Ga3InAs4 on GaAs at +0% strain, anion first by HSE06 with PBE spin-orbit shift and PBE potential alignment (remark: positive if it keeps its carrier in the second material) → conduction-band offset ΔEc -0.250 eV
cation-initiated Ga3InPAs3 on GaAs under −0.4% strain by r2SCAN (remark: positive if it keeps its carrier in the second material) → conduction-band offset ΔEc -0.0896 eV